First-principles data

When V15W (Pm-3m) (no spin) is calculated with r2SCAN, the formation energy is -0.01 eV atom⁻¹.

When the point defect Ga_Si in 8H-carborundum (P6₃mc) is calculated with the study of a defect (r2SCAN, against HSE06's band edges), the E_f(defect) at E_F = (E_V + E_C)/2 for the most favorable chemical potentials is 1.44 eV.

When the dilute limit of Zr doping in Ti₅N₂ (C2/c) is calculated with r2SCAN, the E_sol(Zr) is 0.19 eV, the ΔH_sol(Zr) at saturation is 0.24 eV and the Zr solute misfit volume ΔV is 5.2 Å³.

When Sn₄In₈Cd₃FeAs₁₆ (I4̄m2) is calculated with r2SCAN+rVV10, the formation energy is -0.24 eV atom⁻¹.

We ran r2SCAN on Ni₇Fe₂Ho₃ (R3̄m) and found that its current spin polarization (I_maj − I_min)/(I_maj + I_min) is 0.00 %, its lowest plasma frequency ω_p along any direction is 1.66 eV, its maximum directional plasma frequency ω_p,max is 2.18 eV, its ρ × λ is 24.8 10⁻¹⁶ Ω m², its minimum ρλ over the transport axes is 21.2 10⁻¹⁶ Ω m² and its ρλ figure of merit along the least favorable axis is 37.3 10⁻¹⁶ Ω m².

When Bi₂Rb₃I₆Br₃ (P2₁/c) is calculated with r2SCAN+rVV10, the calculated E_g is 2.68 eV.

We ran r2SCAN on the SnInPt₆ (110) surface (Fm3̄m) and found that its specific surface energy is 1.65 J m⁻².

We ran r2SCAN on Sn₂AlNb₅ (I4/mcm) and found that its mean atomic volume is 18.5 Å³/atom.